Calculated properties

Task: estimate the PBEsol on r2SCAN geometries result for a copper-on-aluminum substitution (Cu_Al) in AlOs (Pm3̄m, cubic) (remark: not checked against measurements).
Answer: Cu impurity formation energy, referenced to bulk Cu and bulk Al 2.00 eV

Task: estimate the TASK result for zinc on the aluminum site near the interface of a-Al₂O₃ on a-InGaZnO₄ (within a-InGaZnO₄, 0.0 Å beyond interface 1, first shell of 5 O) (remark: one site in one model; shallow levels aren't counted).
Answer: thermodynamically stable charge state with EF at the valence band maximum of amorphous InGaZnO₄ 1 e and charge state of lowest formation energy at the conduction band minimum of amorphous InGaZnO₄ -1 e

Task: estimate the RPBE//r2SCAN+rVV10 result for the reaction HBr(g) → HBr(surface, split or whole) on pristine rutile GeO₂(110) after adsorption of 0.9 HBr/nm² (1.07 nm^2 surface supercell) (remark: not checked against measurements; sensitive to the slab's thickness).
Answer: mean ΔE_rxn from zero up to this coverage -0.98 eV

Task: estimate the DFT-HSE06 result for a complex of a calcium-on-aluminum substitution and a calcium-on-aluminum substitution (Ca_Al–Ca_Al) in sapphire (aluminium oxide) (most favourable atomic arrangement for each defect charge) (remark: the supercell may bias an open shell's anisotropy; not checked against measurements).
Answer: lowest principal value of the elastic dipole tensor for q = -1, EF = E_VBM (positive = expansive) 23.4 eV, P2 (principal elastic dipole components ordered P1 ≤ P2 ≤ P3, positive = expansive), q = -1, EF = E_VBM 43.2 eV and highest principal component of the elastic dipole tensor, P_max (charge state -1, Fermi level at the valence band maximum, positive for expansion of the host) 50.7 eV